Computed values

Cu2WO4 (P-1)
functional: r2SCAN meta-GGA
distance between the nearest tungsten and oxygen atoms: 1.74 Å
distance between the nearest copper and oxygen atoms: 1.84 Å

HgRh2Se4 (Fd-3m)
functional: r2SCAN meta-GGA
distance between the nearest rhodium and selenium atoms: 2.50 Å
distance between the nearest mercury and selenium atoms: 2.65 Å

Ba2ScO4 (I4/mmm)
functional: r2SCAN meta-GGA
distance between the nearest scandium and oxygen atoms: 2.09 Å
distance between the nearest barium and oxygen atoms: 2.65 Å

Sc5As4Se (Immm)
functional: r2SCAN meta-GGA
distance between the nearest scandium and arsenic atoms: 2.68 Å
distance between the nearest scandium and selenium atoms: 2.73 Å

Mg4Pt15Sb (P4/mmm)
functional: r2SCAN meta-GGA
distance between the nearest magnesium and platinum atoms: 2.76 Å
Pt–Pt nearest-neighbor distance: 2.77 Å
distance between the nearest platinum and antimony atoms: 2.79 Å

CaPd2P2 (I4/mmm)
functional: r2SCAN meta-GGA
P–P nearest-neighbor distance: 2.17 Å
distance between the nearest palladium and phosphorus atoms: 2.47 Å
distance between the nearest calcium and phosphorus atoms: 3.12 Å

Mo4O11 (Pc)
functional: r²SCAN+U
distance between the nearest molybdenum and oxygen atoms: 1.75 Å

YMoC2 (Pnma)
functional: r2SCAN meta-GGA
distance between the nearest molybdenum and carbon atoms: 2.03 Å
distance between the nearest yttrium and carbon atoms: 2.46 Å

PbLa2Br2 (P-3m1)
functional: r²SCAN+rVV10
distance between the nearest lanthanum and bromine atoms: 3.11 Å
distance between the nearest lead and lanthanum atoms: 3.23 Å

PbBi2Po4 (R-3m)
functional: r²SCAN+rVV10
distance between the nearest bismuth and polonium atoms: 3.16 Å
distance between the nearest lead and polonium atoms: 3.29 Å

BeCdSn2As4 (I-42m)
functional: r²SCAN+rVV10
distance between the nearest beryllium and arsenic atoms: 2.26 Å
distance between the nearest cadmium and arsenic atoms: 2.62 Å
distance between the nearest tin and arsenic atoms: 2.62 Å

TiTaBi (P4/nmm)
functional: r²SCAN+rVV10
distance between the nearest titanium and tantalum atoms: 2.82 Å
distance between the nearest titanium and bismuth atoms: 3.00 Å

PuSbI6 (C2)
functional: r²SCAN+rVV10
distance between the nearest antimony and iodine atoms: 3.03 Å
distance between the nearest plutonium and iodine atoms: 3.09 Å

AlTi2O5 (Cmcm)
functional: r2SCAN meta-GGA
distance between the nearest aluminum and oxygen atoms: 1.84 Å
distance between the nearest titanium and oxygen atoms: 1.87 Å

alpha-PbO
functional: r²SCAN+rVV10
distance between the nearest lead and oxygen atoms: 2.32 Å

CuAu-type CuInS2
functional: r2SCAN meta-GGA
distance between the nearest copper and sulfur atoms: 2.31 Å
distance between the nearest indium and sulfur atoms: 2.49 Å

YCuO3 (Pbcm)
functional: r2SCAN meta-GGA
distance between the nearest copper and oxygen atoms: 1.80 Å
distance between the nearest yttrium and oxygen atoms: 2.30 Å

Ba2AgGa (R3m)
functional: r²SCAN+rVV10
distance between the nearest silver and gallium atoms: 2.73 Å
distance between the nearest barium and silver atoms: 3.43 Å
distance between the nearest barium and gallium atoms: 3.43 Å

CuTi2O2(PO4)2 (P2_1/c)
functional: r2SCAN meta-GGA
distance between the nearest phosphorus and oxygen atoms: 1.52 Å
distance between the nearest titanium and oxygen atoms: 1.74 Å
distance between the nearest copper and oxygen atoms: 1.93 Å

LaY7O12 (C2/c)
functional: r2SCAN meta-GGA
distance between the nearest yttrium and oxygen atoms: 2.23 Å
distance between the nearest lanthanum and oxygen atoms: 2.39 Å

CePdTl (P-62m)
functional: r2SCAN meta-GGA
distance between the nearest palladium and thallium atoms: 2.86 Å
distance between the nearest cerium and palladium atoms: 3.11 Å

Na2H4TeO6 (C2/c)
functional: r²SCAN+rVV10
distance between the nearest hydrogen and oxygen atoms: 0.99 Å
distance between the nearest tellurium and oxygen atoms: 1.87 Å
distance between the nearest sodium and oxygen atoms: 2.37 Å

Sr3Fe2RuO9 (P-3m1)
functional: r2SCAN meta-GGA
distance between the nearest iron and oxygen atoms: 1.92 Å
distance between the nearest ruthenium and oxygen atoms: 1.94 Å
distance between the nearest strontium and oxygen atoms: 2.74 Å

ThH2I2 (R-3m)
functional: r²SCAN+rVV10
distance between the nearest thorium and hydrogen atoms: 2.32 Å
distance between the nearest hydrogen and iodine atoms: 2.82 Å

Zr6O2N (Pnnm)
functional: r2SCAN meta-GGA
distance between the nearest zirconium and nitrogen atoms: 2.27 Å
distance between the nearest zirconium and oxygen atoms: 2.29 Å

MgTi3V5O16 (P1)
functional: r2SCAN meta-GGA
distance between the nearest vanadium and oxygen atoms: 1.77 Å
distance between the nearest titanium and oxygen atoms: 1.82 Å
distance between the nearest magnesium and oxygen atoms: 1.95 Å

Ag4TeSe5 (I4/m)
functional: r2SCAN meta-GGA
distance between the nearest silver and selenium atoms: 2.73 Å
distance between the nearest tellurium and selenium atoms: 2.78 Å

fresnoite-type Sr2TiSi2O8
functional: r2SCAN meta-GGA
distance between the nearest silicon and oxygen atoms: 1.59 Å
distance between the nearest titanium and oxygen atoms: 1.69 Å
distance between the nearest strontium and oxygen atoms: 2.60 Å

LiNiCl4 (P-1)
functional: r²SCAN+U+rVV10
distance between the nearest nickel and chlorine atoms: 2.23 Å
distance between the nearest lithium and chlorine atoms: 2.45 Å

AgInSe2 (R-3m)
functional: r2SCAN meta-GGA
distance between the nearest indium and selenium atoms: 2.78 Å
distance between the nearest silver and selenium atoms: 2.87 Å

monoclinic ZnWO4
functional: r2SCAN meta-GGA
distance between the nearest tungsten and oxygen atoms: 1.79 Å
distance between the nearest zinc and oxygen atoms: 2.03 Å

triclinic CaGe2O5
functional: r2SCAN meta-GGA
distance between the nearest germanium and oxygen atoms: 1.75 Å
distance between the nearest calcium and oxygen atoms: 2.29 Å